crystal & symmetry & system & theory & result & experiment \\
\hline
rhombohedral cobalt indium oxide (CoInO$_{3}$) & R3c & non-spin-polarized & r2SCAN+U & density ρ 7.24 g cm⁻³ & - \\
trigonal LiMgCr$_{6}$GaC$_{3}$ & P312 & - & DFT (r2SCAN) & density ρ 4.88 g cm⁻³; energy above the lowest-energy combination of other phases 131 meV per atom; E$_{coh}$ 4.10 eV per atom; density of states at the Fermi level 0.14 per eV per atom & - \\
monoclinic ruthenium oxide (RuO$_{4}$) & C2/c & non-spin-polarized & DFT (r2SCAN) & density ρ 3.50 g cm⁻³; E$_{coh}$ 4.21 eV per atom & RuO4 (monoclinic, C2/c): density 3.29 g/cm³ (relative density) \\
tetragonal Co-Pd compound Co$_{5}$Pd$_{3}$ & P4/mmm & - & DFT (r2SCAN) & density ρ 10.14 g cm⁻³; energy above the lowest-energy combination of other phases 76 meV per atom; E$_{coh}$ 4.43 eV per atom; density of states at the Fermi level 0.77 per eV per atom & - \\
tetragonal Hg$_{2}$GeTe$_{4}$ & I$\bar{4}$ & - & r2SCAN+rVV10 & density ρ 7.17 g cm⁻³; energy above the lowest-energy combination of other phases -17 meV per atom; E$_{coh}$ 2.35 eV per atom & - \\
MgHfO3 & Pc & - & DFT (r2SCAN) & density ρ 7.27 g cm⁻³; E$_{coh}$ 6.71 eV per atom & - \\
orthorhombic lanthanum yttrium tin selenide (LaYSnSe$_{5}$) & Pbam & non-spin-polarized & r2SCAN+rVV10 & density ρ 6.22 g cm⁻³; E$_{coh}$ 4.78 eV per atom; density of states at the Fermi level 0.049 per eV per atom & - \\
triclinic iron vanadium oxide (Fe$_{7}$V$_{3}$O$_{16}$) & P1 & - & r2SCAN+U & density ρ 4.76 g cm⁻³; energy above the lowest-energy combination of other phases 61 meV per atom & - \\